formula	space group	system	functional	remark	result
substitutional Si on Ti sites at the (101) twin boundary of C54-TiSi2	-	one antisite atom per 0.80 nm², with a the shortest axis and c the longest	r2SCAN	not checked against measurements; the host has moments that may be an artifact	Rice-Wang change in work of separation per antisite atom, with the antisite atom at its most stable site on either fracture surface (negative = embrittling) -2.75 eV; areal change in work of separation, antisite atom at its most stable site on either fracture surface -0.55 J/m²; ΔE_seg (free surface) for an antisite atom moving from a bulk TiSi2 substitutional site to its lowest-energy site on either fracture surface, negative if bound -3.29 eV
Pca2_1 HfO2 (111) slab in vacuum (5 cation layers)	-	polar axis c, with 1 × (NH2⁻ added on the positive face and H⁺ added on the negative face) per 45 Å² cell	r2SCAN on r2SCAN+rVV10 geometries	not checked against measurements; sensitive to the arrangement of H	difference in vacuum energy level, positively poled face minus negatively poled face 0.15 eV
solution-phase reaction H2O2 + GeF(SiH3)3 → H2O + GeF(SiH3)2(OSiH3) (solvent: water)	-	undissociated molecules at 1 mol/L in pure water, no explicit solvent	DLPNO-CCSD(T)/CBS//B3LYP-D4 plus ωB97M-V/SMD solvation	checked against only a few measurements	G(products) − G(reactants) at 25 °C -445.9 kJ/mol
hydroxylated monoclinic ZrO2 (-111) surface with a bridging OH density of 4.5 nm⁻²	-	reaction O-H* + Hf(NMe2)4 → O-Hf(NMe2)3* + HNMe2 (Hf(NMe2)4 = tetrakis(dimethylamido)hafnium) at a full inhibitor layer of (dimethylamino)trimethylsilane (bound by SiMe3(NMe2) + H* → SiC3H9* + C2H7N; 3.0 per nm²), less one molecule per cell,, 1.33 nm² cell	r2SCAN+rVV10	not checked against measurements	transition-state energy relative to the separated reactants -0.41 eV; energy barrier with respect to the adsorbed state 0.46 eV; change in transition-state energy due to the inhibitor (inhibited − uninhibited, most favorable site on each) 2.07 eV; reaction energy from the separated reactants to the adsorbed products -1.17 eV; reaction energy between isolated reactants and isolated products -1.17 eV
tungstenite (tungsten disulfide)	P63/mmc	Li on the W site	r2SCAN+rVV10 with HSE06 band edges	such peaks were too low in GaN	PL peak position for radiative hole capture by the -2 charge state 0.97 eV
ZnO (wurtzite), Mg content 66.7% of cation sites	-	stress-free, one quasi-random Mg32Zn16O48 cell, lowest unconstrained path found for polarization reversal in 48 formula units	r2SCAN	not checked against measurements; the path passes a structure below both polar states; its saddle is one of uniform reversal	energy barrier for polarization reversal 22.2 meV per formula unit
O vacancy at the 180° domain wall on (100) in polar orthorhombic (Pca2₁) Hf0.5Zr0.5O2	-	with the tetragonal pattern kept and the polar layers in register, cations ordered in planes that alternate along c, charge 0, defect at (0.25, 0.25, 0.25) of the non-polar parent's cell, 4-fold O site, one defect per 51 Å² of wall, wall moving with oxygen staying in its cation tetrahedron	r2SCAN on r2SCAN+rVV10 geometries	not checked against measurements; the fixed cell favours places midway through a step; depends on the cell's width	energy barrier for the domain wall to step through the defect in the easier direction 0.254 eV; energy barrier for the DW to step through the point defect, hard direction of motion 0.286 eV; E_a for domain-wall motion past the defect (overall, easy direction) 0.347 eV; overall energy barrier for the domain wall to pass the defect, harder direction 0.394 eV
CH2NH2(ads) → CH2(ads) + NH2(ads) on Rh(111)	-	-	RPBE//rev-vdW-DF2	-	activation energy (E_a) relative to the adsorbed reactant state 1.61 eV
the reaction AlH(Me-amd)* → AlH* + Me-amd* on Al-terminated RuAl(100)	-	Me-amd: N,N'-dimethylacetamidinate	rev-vdW-DF2	this method missed its lab check	activation energy (E_a) relative to the adsorbed reactant state 0.19 eV
Ga0.75Sc0.25N (wurtzite), Gd content 8.33% of cation sites	-	stress-free, one quasi-random Ga32Sc12Gd4N48 cell, uniform polarization reversal through the layered hexagonal structure	HSE06 on r2SCAN+rVV10 geometries	not checked against measurements	energy barrier for polarization reversal 237.2 meV per formula unit
loss of one O atom from adsorbed HCOO to the Ru(10-15) surface, leaving HCO* and O*	-	-	rev-vdW-DF2	not checked against measurements	surface reaction energy ΔE, each adsorbate in its own cell -0.19 eV
In2O3 bulk	Ia-3	etch reaction 1/2 In2O3(s) + 3 CH3COOH(g) → In(CH3COO)3(g) + 1.5 H2O(g)	rev-vdW-DF2//r2SCAN+rVV10	only r2SCAN+rVV10 has a lab check's verdict	overall reaction energy per atom removed 0.08 eV